Within LAK on r²SCAN geometries, a Ga atom (bonded to 5 O; 3.76 Å from the defect) at interstitial H (charge -1; as a hydroxyl; nearest metals Zn at 2.4 Å, Zn at 2.6 Å, Ga at 2.7 Å, In at 2.7 Å and In at 3.0 Å) in amorphous In-Ga-Zn oxide (In:Ga:Zn = 3:2:1) (remark: such values missed their lab check; a learned potential made the glass; metals trap two of the electrons, and in HSE06 such forms are almost never as stable as charge +1; includes a lasting rearrangement of the glass) is found to have a quadrupole interaction constant C_Q of the ⁷¹Ga nucleus of 9.9 MHz. InMe3 adsorbed on GaN(10-10), with one OH on each top Ga and one H on each top N (coverage 1.01 per nm², reacted: split into InC2H7O (with OH from the surface, on O) and CH3 (on Ga), 1 In-C bond opened) was studied in HSE06-D3//r²SCAN+rVV10 (remark: not checked against measurements; other products may be lower), where its energy of reactive adsorption from the gas phase, negative for exothermic adsorption equals -1.34 eV. the reaction Ir(cod)(Cp)* → Ir(cyclo[CCH2CH2CHCHCH2CH2CH])(Cp)* + H* on Ir(111) precovered with 5.6 CO per nm² (1.61 nm² cell, cod: 1,5-cyclooctadiene) was studied in rev-vdW-DF2, where its r(C···H) of the scissile bond in the transition structure equals 1.69 Å, its imaginary frequency of the transition state (magnitude, rigid slab) equals 836 1/cm, its Q_ads^TS (Bader, net) equals 0.34 e and its ZPE correction to the forward barrier equals -0.20 eV. Within r²SCAN+rVV10, the etch step CHF3(g) → CHF (on 4 Nb) + 2 F (each on 3 Nb) (CHF3 breaking its C-F bond) on clean Nb(110) slab (in-plane supercell area: 1.23 nm2) is found to have a ZPVE correction to the activation barrier from the adsorbed state of -0.08 eV, a ΔZPE‡ (separated reactants → TS) of -0.07 eV, a ZPE contribution to the adsorption energy of the unreacted adsorbed state of 0.01 eV and a change in zero-point energy from the separated reactants to the product of -0.19 eV.